crystal & space group & system & method & result \\
\hline
ZrNb3Se8 & R-3m & +2.4% biaxial strain in the (0001) plane, other dimensions held & HSE06 hybrid DFT & density of states N(E) averaged over approximately EF ± 0.4 eV 0.400 states/eV per atom \\
Pd3S & Cmcm, No. 63 & biaxial ε∥ = -2%, (010) plane & r2SCAN meta-GGA & maximum first-shell Pd–neighbour separation r_max 2.363 Å; ε⊥ (normal to the (010) plane) 1.971 % \\